Calculated properties

HSE06 with spin-orbit coupling where it matters, over all directions predicts that Bi2Ge2O7 (C2/m) has an effective mass of electrons of 0.57 m_e.
r²SCAN predicts that the (10$\bar{1}$0) face of InNi$_{4}$Ho (P6$_{3}$mc) has a r2SCAN molecular adsorption energy of NH$_{3}$ of -1.13 eV.
HSE predicts that monoclinic AlTiO2(AsO4) (C2) has an atomic volume of 13 A^3/atom.
r²SCAN gives VNdO$_{3}$ (Pnma) an enthalpy of formation of -3.2 eV atom⁻¹.